Simulation summary

r2SCAN+rVV10 gives Sr2TeI2 [P-3m1] a directionally averaged hole effective mass (harmonic mean) of 0.675 m_0 and a median optical transition energy E_med of 6.466 eV.